Simulation summary

formula & symmetry & case & method & remark & result \\
\hline
TiSi & Pnma & randomly placed Si vacancies, 3.1 per 100 lattice sites, or 6% of the Si sites, begun with parallel moments & DFT-PBEsol & relaxed without spin & root-mean-square displacement of atoms from their ideal lattice positions 0.05 Å; max. principal strain vs. ideal crystal of equal volume, any cell, ±2 % points 0.5 % \\
bare anatase TiO2(101) & - & surface Ti atom (bonded to 5 O, and to F of the adsorbate; 0.9 Å below the adsorbate-free surface's top heavy atom) beside intact adsorbed octafluorocyclobutane, coverage 0.86 per nm² & HSE06 ΔSCF on r²SCAN+rVV10 geometries & its lab check passed, but had no case like this; less sure for a transition metal in a compound & binding energy offset of the titanium 2p3/2 photoemission peak from the substrate's own peak -0.13 eV \\
rhombohedral perovskite lanthanum aluminium oxide & - & N$_{\mathrm{O}}$ & DFT-r2SCAN & the spin is unsure & unpaired electron number in the q = +3 state 0.0; unpaired electron number in the q = +1 state 2; unpaired electron number in the q = 0 state 1; unpaired electron number in the q = -1 state 0.0; local magnetic moment on the N atom in charge state +1, within its PAW sphere 0.96 μB; local magnetic moment on the N atom in charge state 0, within its PAW sphere 0.50 μB \\
rutile SnO2 & P42/mnm & Pt on Sn's site, in its lowest form at each charge & DFT-r2SCAN & the supercell may bias an open shell's anisotropy; not checked against measurements & lowest of the three principal elastic dipole components, charge +1, Fermi level pinned to the VBM (positive = lattice dilation) -7.8 eV; elastic dipole P$_{mid}$ (intermediate eigenvalue, positive for outward expansion of the crystal), charge +1, E$_F$ = VBM -4.4 eV; largest eigenvalue of the defect force-dipole tensor at charge +1, with the Fermi level at the valence band edge (positive when the defect expands the lattice) -3.1 eV \\
amorphous phase of In-Ga-Zn-O with 2:1:3 cation stoichiometry & - & Ga atom (bonded to 4 O; 3.95 Å from the defect) at an O vacancy (charge 0; the missing O was bonded to 1 In and 3 Zn; nearest metals In at 1.4 Å, Zn at 1.9 Å, Zn at 2.0 Å, Zn at 2.2 Å and Zn at 3.2 Å) & LAK on r²SCAN geometries & such values missed their lab check; a learned potential made the glass & ⁷¹Ga quadrupolar coupling constant C_Q 13.2 MHz \\
amorphous phase of In-Ga-Zn-O with 3:1:1 cation stoichiometry & - & O atom (bonded to 2 In and 2 Zn; 3.31 Å from the defect) at an O vacancy (charge +2; the missing O was bonded to 3 In and 1 Zn; nearest metals In at 2.5 Å, In at 2.6 Å, Zn at 2.7 Å, In at 2.9 Å and In at 3.4 Å) & HSE06 on r²SCAN geometries & such values missed their lab check; a learned potential made the glass; the sign means little, as η is near 1 & nuclear quadrupole coupling constant C_Q of ¹⁷O -2.12 MHz \\
zirconium at the coincidence-lattice interface between Mo(110) and the Si-terminated (111) face of cubic 3C-SiC & - & areal solute density 1/0.84 nm⁻², commensurate 6:5 surface cells, θ = 19.5°, ε(SiC) = 2.3%, 0.2% & DFT-r2SCAN & not checked against measurements; an idealized interface, with no sites tried inside the SiC & E$_{seg}$ at the most favorable segregation site, relative to a substitutional site in bulk Mo (negative if bound) -0.99 eV \\
(101)-oriented alpha-cristobalite SiO$_2$ with 4.9 Q3 Si-OH surface sites per nm² & - & band of the Si-O stretch of OH bonded to Si (mixed with the motion of the slab's own bonds; 3 modes per cell) at the reacting site after the step Mo(CO)6 → Mo(CO)5* + CO, 1.6 nm² per periodic cell & rev-vdW-DF2 & such values missed their lab check in r2SCAN+rVV10; the product may have lower forms & intensity-weighted band center in the harmonic approximation 921 cm^-1 \\
wolfram & Im-3m, #229 & ordered alloy with rhodium at a site fraction x = 1/16 on the tungsten sublattice, neutral W$_{15}$Rh supercell, space group Pm-3m, uniaxial tension along [100], transverse stresses relaxed & DFT-r2SCAN & - & transverse strain ε_[010] under an applied tensile strain of 13.9% -4.4 %; transverse strain ε_[010] under an applied tensile strain of 15% -4.8 %; transverse strain ε_[010] under an applied tensile strain of 16.2% -5.4 %; transverse strain ε_[010] under an applied tensile strain of 17.5% -6.0 % \\
a-InZnO (In:Zn = 1:2) & - & O atom (bonded to 1 In and 3 Zn; 2.81 Å from the defect) at an O vacancy holding one H (charge +1; as H on metal; the missing O was bonded to 4 Zn; nearest metals Zn at 1.8 Å, Zn at 1.8 Å, Zn at 2.0 Å, Zn at 2.4 Å and Zn at 3.1 Å) & DFT-r2SCAN & not checked against measurements; a learned potential made the glass; without the cell's charged background, about 0.2 eV higher per unit of positive charge; with the core hole its sign may differ & initial-state O 1s core-level binding energy shift relative to the O average in the defect-free film 0.37 eV; O 1s binding energy shift without final-state effects, relative to the same atom in the absence of the defect 0.32 eV \\
cubic yttrium sesquioxide & - & Ge$_{\mathrm{Y}}$–Ge$_{\mathrm{Y}}$, charge -2, on the Y site with 6 O at 2.25 to 2.33 Å and the Y site with 6 O at 2.28 Å, atom: O with 1 Ge at 1.86 Å and 2 Y at 2.18 to 2.44 Å, 1.9 Å from the defect & r²SCAN ΔSCF & such values missed their lab check & O 1s binding energy shift with respect to the pristine bulk -0.89 eV; O 1s BE shift due to initial-state effects, relative to the perfect lattice -0.66 eV; screening contribution to the O 1s binding-energy shift with respect to the pristine crystal -0.23 eV \\
a-HfO$_2$ with F coverage of 6.7 nm⁻² & - & C atom (bonded to O and Mo; one of 6 alike) of intact adsorbed Mo(CO)6, θ = 0.84 nm⁻² & PBEsol ΔSCF on r²SCAN+rVV10 geometries & not checked against measurements; one small patch, and a learned potential made the glass; the surface is metastable, as it has a lower form & core-level C 1s binding-energy shift relative to C bonded to O and Mo in gaseous hexacarbonylmolybdenum -0.08 eV \\
a free-standing (001) film of 2 cation layers cut from polar orthorhombic (Pca21) ZrO2 & - & polar axis c, with 2 H2O taken up on each face per 27 Å² cell & HSE06 on r²SCAN+rVV10 geometries & the same calculation in r2SCAN+rVV10 missed its lab check; includes the effect of the field from its faces' net charge; it may have no barrier to the lower form; rough, as the bare film leaves this phase; only metastable & ΔE per adsorbed H$_2$O with respect to the clean film (negative when adsorption is favored) -0.953 eV \\
cubic zinc monosulfide & - & Ti$_{\mathrm{Zn}}$, most favourable atomic arrangement for each defect charge & DFT-r2SCAN & not checked against measurements & lowest of the three principal elastic dipole components, charge +1, Fermi level pinned to the VBM (positive = lattice dilation) 4.0 eV; elastic dipole P$_{mid}$ (intermediate eigenvalue, positive for outward expansion of the crystal), charge +1, E$_F$ = VBM 4.0 eV; largest eigenvalue of the defect force-dipole tensor at charge +1, with the Fermi level at the valence band edge (positive when the defect expands the lattice) 4.9 eV \\
amorphous In-Ga-Zn oxide (In:Ga:Zn = 1:3:2) & - & O atom (bonded to 1 In and 2 Ga; 2.84 Å from the defect) at interstitial H (charge -1; as H on metal; nearest metals Ga at 1.8 Å, In at 1.9 Å, Ga at 3.1 Å, Ga at 3.3 Å and Ga at 3.3 Å) & DFT-r2SCAN & such values missed their lab check; a learned potential made the glass; usually not the lowest form at this charge; includes a lasting rearrangement of the glass & nuclear quadrupole coupling constant C_Q of ¹⁷O 3.97 MHz; EFG asymmetry parameter η 0.17 \\
gas-phase protolysis PtH2(CH3)Cp + H2 → PtH3Cp + CH4 & - & - & r²SCAN-D4//ωB97X-D3(BJ) & the same calculation in ωB97M-V missed its lab check on transition metals' reaction enthalpies & molar reaction enthalpy Δ$_r$H at T = 298 K -81.8 kJ mol⁻¹ \\
2H-aluminium nitride & - & Cl$_{\mathrm{N}}$, spin-polarized, total moment 1 μB at charge state +1 and 0 μB at charge state 0, not the lowest-energy structure but a metastable one at charge state 0 & r²SCAN + one-dimensional multiphonon theory with HSE06 coupling & such values missed their lab check badly, and real capture can be far faster & direct nonradiative multiphonon electron capture cross section at T = 300 K, initial charge state +1 1.6e-14 cm² \\
amorphous In-Ga-Zn oxide (In:Ga:Zn = 2:1:2) & - & O atom (bonded to 2 In and 2 Zn; 3.38 Å from the defect) at an O vacancy holding two H (charge 0; as two H on metals; the missing O was bonded to 3 In and 1 Zn; nearest metals In at 2.0 Å, Zn at 2.1 Å, In at 2.2 Å, In at 2.3 Å and Zn at 3.6 Å) & DFT-r2SCAN & such values missed their lab check; a learned potential made the glass; the sign means little, as η is near 1 & nuclear quadrupole coupling constant C_Q of ¹⁷O 2.20 MHz; EFG asymmetry parameter η 0.96 \\
a-InGaZnO$_4$ (cooling rate 270 K/ps) & - & In atom (bonded to 6 O; 3.76 Å from the defect) (the lower in shift of 2 such) at an O vacancy with one H 4.6 Å away (charge +1; as H on metal; the missing O was bonded to 1 In and 3 Zn; the metals nearest to the vacant site are Zn at 1.9 Å, Zn at 2.3 Å, In at 2.6 Å, Zn at 2.9 Å and Ga at 3.2 Å) & DFT-r2SCAN & not checked against measurements; a learned potential made the glass; includes a lasting rearrangement of the glass; without the cell's charged background, about 0.2 eV higher per unit of positive charge; with the core hole its sign may differ & initial-state In 1s core-level binding energy shift relative to the In average in the defect-free film -0.92 eV; In 1s binding energy shift without final-state effects, relative to the same atom in the absence of the defect -0.25 eV \\
amorphous In-Ga-Zn oxide (In:Ga:Zn = 1:4:1) & - & O atom (neighbours Zn at 1.88 Å (which has 4 O), Ga at 1.88 Å (4 O), Ga at 1.90 Å (5 O); 2.03 Å from the defect) at an O vacancy (charge +2; the missing O was bonded to 1 In, 2 Ga and 1 Zn; nearest metals Ga at 1.9 Å, Zn at 2.2 Å, In at 2.3 Å, Ga at 2.4 Å and Ga at 3.5 Å), 1 eV broadening, energy scale calibrated to ZnO's measured peak & r²SCAN with a full core hole & not checked against measurements; a learned potential made the glass; includes a lasting rearrangement of the glass & oxygen K-edge photoabsorption cross section at peak 1 of 3 1.28 Mb; oxygen K-edge photoabsorption cross section at peak 2 of 3 0.74 Mb; O K-edge absorption cross section at the 3rd of 3 peaks 0.54 Mb \\
amorphous phase of In-Ga-Zn-O with 2:1:1 cation stoichiometry & - & O atom (neighbours Ga at 1.83 Å (which has 4 O), In at 2.10 Å (6 O), In at 2.21 Å (6 O)), quenched sample no. 5, free of defects, convolved with a 1 eV broadening function, energies calibrated on the observed peak of ZnO & LAK with a full core hole on r²SCAN geometries & such values missed their lab check; a learned potential made the glass & E$_{onset}$ (O K-edge, σ = 0.25 Mb) 531.74 eV; O K-edge XAS centroid (528–548 eV) 538.25 eV; O K-edge XAS peak position (1st of 3 peaks) 533.5 eV; O K-edge XAS peak position (peak 2 of 3) 538.6 eV; O K-edge XANES peak position (peak 3 of 3) 541.6 eV \\
polar orthorhombic (Pca21) ZrO2 with Al on 3.12% of the cation sites and Cl on 1.56% of the anion sites & - & stress-free, one quasi-random Zr31AlO63Cl cell, uniform polarization reversal through the tetragonal structure & r²SCAN+rVV10 & not checked against measurements & polarization switching barrier 34.9 meV per formula unit; ΔE between final and initial polarization states, E$_{final}$ − E$_{initial}$, with dopants kept on their original sites 27.0 meV per formula unit; c-axis spontaneous polarization, half the polarization change on switching 45.1 μC cm⁻² \\
amorphous In-Ga oxide (In:Ga = 3:1) & - & O atom (bonded to 3 In at 2.03 to 2.16 Å), defect-free, quenched sample 6 & LAK on r²SCAN geometries & such values missed their lab check; a learned potential made the glass & nuclear quadrupole coupling constant C_Q of ¹⁷O 5.42 MHz \\
NH$_2$/NH-terminated β-Si$_3$N$_4$(0001) (6.0 NH$_2$/nm², 6.0 NH/nm²) & - & etch step (*N)2(*NH)SiCl + HCl(g) → (*N)(*NH)SiCl2 + *NH (HCl breaking the Si-N back bond (to *N)), A$_{cell}$ = 1.50 nm² & r²SCAN+rVV10 & charges from the smooth valence density & net Bader charge on the atoms originating from the gas, with the products adsorbed -0.29 e \\
single niobium adatom on a bare InAs(110) surface & - & - & HSE06+D3(BJ)//r²SCAN+rVV10 & the same calculation in r2SCAN+rVV10 missed its lab check on metal adatoms; the adatom is metastable, as it's lower once it enters or rearranges the surface; it lies within the top layers, so is no ordinary adatom; functionals disagree on its spin & adatom adsorption energy, E$_{ads}$ = E(slab+atom) − E(slab) − E(atom) -3.673 eV \\
4H-carborundum & P6$_3$mc, #186 & As$_{\mathrm{Si}}$–F$_{\mathrm{C}}$, 4H polytype, charge +1, spin 1/2, on the hexagonal site of Si and the quasi-cubic site of C, about C1 symmetry, nucleus: Si with 3 C at 1.86 to 1.88 Å, with the most spin & r²SCAN on HSE06 geometries & the isotropic part lacks core polarization & Si-29 contact hyperfine constant -452 MHz; A$_{dip}$(²⁹Si) (A∥ = A$_{iso}$ + 2A_dip) -60.6 MHz \\
Si(100)-(2×1) with every dimer capped by one OH and one H, the OH groups aligned on one side of the row & - & Cl atom (in Cl3Ge; bonded to Ge; accepting an H bond from O; one of 3 alike) of reacted GeCl4 (split into Cl3Ge (on Si) and Cl (on Si)), θ = 0.85 nm⁻² & PBEsol ΔSCF on r²SCAN+rVV10 geometries & not checked against measurements; the surface is metastable, as it has a lower form; includes a rearrangement of the slab; other products may be lower & ΔBE(Cl 2p3/2) vs. Cl bonded to Ge in GeCl$_4$(g) -2.78 eV \\
amorphous Ga$_2$O$_3$ (a-Ga$_2$O$_3$) & - & Ga atom (neighbours O at 1.88, 1.88, 2.04 and 2.05 Å; H at 1.55 Å; nearest metal Ga at 2.89 Å; 1.55 Å from the defect) at an O vacancy holding one H (charge -1; as H on metal; the missing O was bonded to 3 Ga; nearest metals Ga at 1.5 Å, Ga at 1.8 Å, Ga at 2.2 Å, Ga at 3.3 Å and Ga at 3.4 Å) & LAK on r²SCAN geometries & such values missed their lab check; a learned potential made the glass; metals trap two of the electrons & ⁷¹Ga quadrupolar coupling constant C_Q -22.9 MHz; EFG asymmetry parameter η 0.71 \\
gaseous CH2I2 & - & name: diiodomethane & G0W0@ωB97X-D3(BJ)//ωB97X-D3(BJ) & - & electron binding energy of occupied level 7, numbered downward from the highest with degenerate levels taken together 16.1 eV; electron binding energy of occupied level 8, numbered downward from the highest with degenerate levels taken together 20.0 eV \\
N3≡Ga• dangling bond near the SiO$_2$/GaN polar-face interfaces & - & 0.7 Å into the GaN from interface 1, the Ga face, (0001), of GaN against SiO2, total charge 0, reaction: among the atoms of Ga-H + HCl, a step that breaks Ga-H and O-H and forms Ga-Cl and H-H & r²SCAN + harmonic transition-state theory & one path at one site in one model; a more direct path may be much lower; only H's modes are counted; no tunnelling; not checked against measurements & forward-rate isotope ratio, H over D, at T = 125 °C 2.4; forward-rate isotope ratio, H over D, at T = 400 °C 1.8; hydrogen/deuterium rate ratio of the back reaction at 125 °C 2.0; hydrogen/deuterium rate ratio of the back reaction at 400 °C 1.8 \\
the reaction SiBrI3* → SiI3* + Br* on Si-terminated ZrSi2(021) (axes c < a < b) & - & - & rev-vdW-DF2 & this method missed its lab check; an adsorbed state has a lower form, perhaps behind a barrier; the surface itself rearranges; only an estimate, as no saddle converged & energy barrier for the surface reaction from the adsorbed initial state 0.04 eV \\
freestanding HfO$_2$ membrane with (001) faces and 6 cation layers, derived from the monoclinic P21/c polymorph & - & (2×1) slab cell, clean, 1 Ba-for-Hf substitution and 1 V_O per 53 Å² surface unit cell, dopants at the slab centre & one-shot HSE06 on r²SCAN+rVV10 orbitals and geometries & not checked against measurements & Ba incorporation energy per Ba (rock-salt BaO in, monoclinic HfO$_2$ out) 2.275 eV per Ba \\